Task: estimate the r2SCAN result for the (101̄1) face of Sr-Sn compound SrSn₃ [R3̄m, rhombohedral] (top layer Sr, then Sn).
Answer: surface formation energy 0.45 J/m^2

Task: estimate the r2SCAN result for the (101̄) face of two-layer pseudowollastonite (CaSiO₃) (top layer O, then Ca).
Answer: surface formation energy 0.78 J/m^2

Q: What does r2SCAN give for the (110) B2 VRu surface [Pm3̄m, cubic] (top layer VRu, then VRu)?
A: The surface formation energy is 2.61 J/m^2.

Q: What does r2SCAN give for the (111̄) face of Ag₃O₄ (silver oxide) [P2₁/c, monoclinic] (top layer O (out of AgO), then Ag (out of AgO) and O)?
A: The surface formation energy is 0.77 J/m^2.

Q: What does r2SCAN+rVV10 give for the (321) B2 BaTe surface (top layer BaTe, then BaTe)?
A: The surface formation energy is 0.50 J/m^2.

Q: What does r2SCAN give for the (111) face of Y₆In₂C (yttrium indium carbide) [Fm3̄m, cubic] (top layer Y₃In, then C)?
A: The surface formation energy is 0.94 J/m^2.

Q: What does r2SCAN give for the (311) face of NbRuB (niobium ruthenium boride) [Pmma, orthorhombic] (top layer RuB, then 2 B)?
A: The surface formation energy is 2.79 J/m^2.

Task: estimate the r2SCAN result for the (112̄4) face of Pr-Cu-Pb compound PrCuPb [P6₃/mmc, hexagonal] (top layer PrCuPb, then PrCuPb).
Answer: surface formation energy 0.97 J/m^2